a bilayer of PtSSe (Se-Pt-S from the bottom) on H-MoTe2 with its upper layer shifted 5/6 of the cell's long diagonal from AbA AbC stacking (sites lettered from the bottom, anions in capitals, strained to a common lattice, AbA BcA is at 1/3) was studied in r²SCAN+rVV10 (remark: not checked against measurements), where its E − E(AbA BcA) equals 55.65 meV per unit cell, its spacing of the atomic planes bounding the van der Waals gap equals 3.767 Å and its electrostatic potential of the top vacuum region relative to the bottom one equals -798.9 mV.